Computed values

crystal	space group	theory	result	measured
Ba4AsSBr2	P2/m	r2SCAN+rVV10	R at λ = 450 nm 15 %; R at λ = 550 nm 16 %; R at λ = 633 nm 12 %; R at λ = 650 nm 11 %	-
V$_{6}$FeGa	Pm-3	r2SCAN	magnetic moment at the V site 0.29 μB; magnetic moment at the Fe site -1.78 μB	-
NaCdF3	R3c	r2SCAN	electron DOS mass m$_{de}$ 0.52 m_e; N$_{c}$ at 300 K 9.3e+18 cm^-3; energy difference between the first and second conduction bands 4.37 eV; hole effective mass 2.4 m_e; effective hole mass for density of states calculations 11 m_e; N$_{V}$ (300 K) 9.2e+20 cm^-3	-
SrCuZnGe$_{2}$	I-4m2	r2SCAN	mean atomic volume 19.2 Å³/atom	-
ordered LaPdSb$_{0.5}$As$_{0.5}$	P-6m2	r2SCAN	Drude plasma frequency 1.16 eV; root-mean-square Fermi velocity 2.50 ×10⁵ m/s; interconnect figure of merit ρλ 126 ×10⁻¹⁶ Ω m²; smallest intraband plasma frequency 0.56 eV; maximum plasma frequency 1.37 eV; figure of merit ρλ along the optimal transport axis 93.6 ×10⁻¹⁶ Ω m²	-
Ba$_{8}$MgZn$_{2}$	C2/m	r2SCAN	size of the Zn NMR quadrupolar coupling C$_{Q}$ 14.8 MHz; highest Zn NQR frequency 4.35 MHz	-
RbPaOSe$_{2}$	P2$_{1}$/m	r2SCAN+rVV10	electron mass parallel to the b-axis 23 m_e; electron effective mass at 3° from the c axis 24 m_e	-
Mg2Pd3Au4	C2/m	r2SCAN	second-order elastic constant C$_{46}$ -1.4 GPa	-
IrI3	C2/m, no. 12	r2SCAN+rVV10	distance to the convex hull 0.0 meV per atom; E$_{coh}$ 3.19 eV/atom; crystal density 7.26 g cm⁻³; ΔH$_{f}$ (incl. SOC) -0.169 eV/atom	density = 7.4 g/cm³ (monoclinic)
TiV$_{3}$O$_{8}$	Cc	r2SCAN+U	second-order elastic constant C$_{11}$ 278 GPa; second-order elastic constant C$_{12}$ 112 GPa; second-order elastic constant C$_{13}$ 132 GPa; second-order elastic constant C$_{22}$ 246 GPa; second-order elastic constant C$_{23}$ 120 GPa; second-order elastic constant C$_{33}$ 288 GPa	-
Cs$_{2}$TeS$_{2}$	Cmc2$_{1}$	r2SCAN+rVV10	electric field gradient V$_{zz}$ at Te -95.5 ×10²¹ V/m²; η$_{Q}$(Te) 0.30; electric field gradient V$_{zz}$ at S 21.6 ×10²¹ V/m²; η$_{Q}$(S) 0.05; size of the S NMR quadrupolar coupling C$_{Q}$ 36.3 MHz; highest S NQR frequency 18.1 MHz	-
LiSrPuBr$_{6}$	P-31c	r2SCAN+U	magnetic moment at the Pu site 4.81 μB	-